Calculated properties

Crystal & Case & Theory & Remark & Result \\
\hline
pristine (100) surface of TiN & reaction [C4H9S]* + GaMe3 → Me* + [C4H9S]GaMe2 (GaMe3 = trimethylgallium) at a full inhibitor layer of butanethiol (bound by BuSH → C4H9S* + ½ H2; 5.6 per nm²), surface cell area 1.78 nm², p = 10 Pa & transition-state theory on optB88-vdW//r2SCAN+rVV10 & not checked against measurements; from a constrained structure, not a true saddle; the products lie above the transition state; the reference layer relaxed to a lower form; the top may be a constrained point on the way into the layer; with estimated vibrations & log10 of the reaction probability per surface collision at 250 °C -22.0 \\
clean (0001) facet of Ru & reaction Ir(MeCp)(chd) → Ir(chd)* + MeCp* (Ir(MeCp)(chd) = (1,3-cyclohexadiene)(methylcyclopentadienyl)iridium), surface cell area 1.01 nm², p = 10 Pa & transition-state theory on optB88-vdW//r2SCAN+rVV10 & r2SCAN+rVV10 missed its lab check on sticking probabilities; a higher saddle may lie on the way; crowded by its periodic images; the adsorbed molecule has a nearly broken bond & base-10 logarithm of the per-site net rate in s⁻¹ at 150 °C, assuming no competing reactions 4.1; base-10 logarithm of the per-site net rate in s⁻¹ at 250 °C, assuming no competing reactions 4.1; base-10 logarithm of the per-site net rate in s⁻¹ at 350 °C, assuming no competing reactions 4.1; base-10 logarithm of the per-site net rate in s⁻¹ at 450 °C, assuming no competing reactions 4.0 \\
bare Cu(111) & reaction Hf(OiPr)4 → C12H27HfO4* + H* (by C-H scission; Hf(OiPr)4 = tetraisopropoxohafnium) at a full inhibitor layer of aniline (bound by aniline → C6H6N* + ½ H2; 5.4 per nm²), 1.48 nm² cell, gas at 10 Pa & transition-state theory on r2SCAN+rVV10 & not checked against measurements; a higher saddle may lie on the way; a surface atom is drawn up, over an unknown barrier; an unconfirmed saddle; assumes that the H is carried off; the inhibitors move aside, over an unknown barrier; with estimated vibrations & base-10 logarithm of the per-site net rate in s⁻¹ at 150 °C, assuming no competing reactions -25.1; base-10 logarithm of the per-site net rate in s⁻¹ at 250 °C, assuming no competing reactions -21.0; base-10 logarithm of the per-site net rate in s⁻¹ at 350 °C, assuming no competing reactions -18.2 \\
clean (110) facet of W & reaction MoCl5 → MoCl4* + Cl* at a full inhibitor layer of 1,2-ethanedithiol (bound by ethanedithiol → C2H5S2* + ½ H2; 3.4 per nm²), less one molecule per cell,, 1.48 nm² supercell & rev-vdW-DF2//r2SCAN+rVV10 & not checked against measurements; an unconfirmed saddle; other bonds change too; the inhibitors move aside, over an unknown barrier & transition-state energy relative to the separated reactants -5.09 eV; barrier height measured from the adsorbed state 0.13 eV; transition-state destabilization by the inhibitor (positive if raised), inhibited minus uninhibited surface at their respective best sites 1.05 eV \\
methylated amorphous SiO$_{2}$ as a model for SiOCH, with 2.8 Si–CH$_{3}$ nm⁻² and 1.4 OH nm⁻² & reaction Ru(tmm)(CO)3 → Ru(tmm)(CO)2* + CO (Ru(tmm)(CO)3 = tricarbonyl(trimethylenemethane)ruthenium) at a full inhibitor layer of 1,3-diisopropylimidazol-2-ylidene (bound by IiPr + H* → C9H17N2*; 0.7 per nm²), 1.45 nm² supercell & rev-vdW-DF2//r2SCAN+rVV10 & not checked against measurements; one patch of a glass that a learned potential made; the slab may have a lower form & E(adsorbed products) − E(separated reactants) 0.34 eV; overall energy change of reaction from isolated reactants to isolated products 0.48 eV \\
amorphous MoO3 with 4.1 OH per nm² (a model of molybdenum's native oxide) & reaction Hf(MeCp)2Me2 → Hf(MeCp)2Me* + Me* (Hf(MeCp)2Me2 = dimethylbis(methylcyclopentadienyl)hafnium), 1.46 nm² cell, gas at 10 Pa & transition-state theory on HSE06-D3(BJ)//r2SCAN+rVV10 & r2SCAN+rVV10 missed its lab check on sticking probabilities; an upper limit; from a constrained structure, not a true saddle; one patch of a glass that a learned potential made; with estimated vibrations & log10 of the surface reaction rate constant relative to the adsorbed state, k in s⁻¹, T = 250 °C 2.9 \\
amorphous HfO$_{2}$ with 6.7 OH/nm² & reaction FC6H4NH2* → FC6H4NH2 at a full inhibitor layer of FC6H4NH2 (bound by FC6H4NH2 + OH* → C6H5NF* + H2O; 3.3 per nm²), 1.19 nm² supercell & r2SCAN+rVV10 & one patch of a glass that a learned potential made; the saddle may be that of another motion & q$_{Bader}$ of the reacting Hf atom at the transition state 2.67 e; q$_{Bader}$ of the reacting N atom at the transition state -1.15 e \\
amorphous Si3N4 with 4.3 NH2 and 4.3 NH per nm² & reaction N-H* + Mn(EtCp)2 → N-Mn(EtCp)* + EtCpH (Mn(EtCp)2 = bis(ethylcyclopentadienyl)manganese), 1.16 nm² cell & rev-vdW-DF2//r2SCAN+rVV10 & r2SCAN+rVV10 missed its lab check on barriers; crowded by its periodic images; includes a change of spin, on which the methods differ by about 1 eV; its edge-sharing tetrahedra may be unusually reactive; one patch of a glass that a learned potential made; the slab has a lower form & barrier height measured from the adsorbed state 1.75 eV \\
non-crystalline Al$_{2}$O$_{3}$ (OH coverage 7.2 nm⁻²) carrying the Ru(chd)(CO)$_{2}$* fragment of Ru(chd)(CO)$_{3}$ → Ru(chd)(CO)$_{2}$* + CO & reaction Ru(chd)(CO)2* + H2 → RuH(CO)2(chd·H)* (and then RuC8H10O2 leaves to the gas), surface cell area 1.11 nm², p = 10 Pa & transition-state theory on ωB97M-V//r2SCAN+rVV10 & not checked against measurements; one patch of a glass that a learned potential made; the saddle covers only part of the step; the saddle may be that of another motion; the slab has a lower form; with estimated vibrations & log10 of the surface reaction rate constant relative to the adsorbed state, k in s⁻¹, T = 250 °C 4.3 \\
Mo(110), with half a layer of O in threefold hollows (2×1) & reaction [C6H6N]* + HfCl4 → Cl* + [C6H6N]HfCl3* at a full inhibitor layer of aniline (bound by aniline → C6H6N* + ½ H2; 3.9 per nm²), 1.82 nm² cell & rev-vdW-DF2//r2SCAN+rVV10 & not checked against measurements & E(adsorbed products) − E(separated reactants) -0.57 eV; overall energy change of reaction from isolated reactants to isolated products 1.45 eV \\
(2×1)-reconstructed Si(100) with each dimer capped by one NH$_{2}$ and one H (NH$_{2}$ groups all on the same side of the row) & reaction Si-H* + Hf(NEtMe)4 → Si-Hf(NEtMe)3* + HNEtMe (Hf(NEtMe)4 = tetrakis(ethylmethylamido)hafnium), 1.18 nm² supercell & r2SCAN+rVV10 & this method missed its lab check on barriers; a lower path may exist; crowded by its periodic images & barrier height measured from the adsorbed state 1.12 eV; transition-state energy relative to the separated reactants 0.15 eV \\
native cobalt oxide, modelled as wurtzite CoO(0001) with 5.7 bridging OH/nm² & H2O adsorbed on a full inhibitor layer of (dimethylamino)trimethylsilane (bound by SiMe3(NMe2) + H* → SiC3H9* + C2H7N; 2.8 per nm²), 1.40 nm² supercell & transition-state theory on optB88-vdW//r2SCAN+rVV10 & r2SCAN+rVV10 missed its lab check on layers' densities and losses; includes a rearrangement of the surface; this method nearly closes the oxide's gap & log10 k$_{des}$ (k$_{des}$ in s⁻¹) for desorption of the intact molecule at 150 °C 12.2 \\
distorted cubic TaN(100), bare & reaction RuCpEt(CO)2 → C9H9O2Ru* + H* (by C-H scission, on the surface's metal atoms; RuCpEt(CO)2 = dicarbonyl(cyclopentadienyl)(ethyl)ruthenium), 1.54 nm² supercell & r2SCAN+rVV10 & not checked against measurements; a structure isn't fully relaxed; the ideal slab's distortion is peculiar to this cell & E(adsorbed products) − E(separated reactants) -3.23 eV \\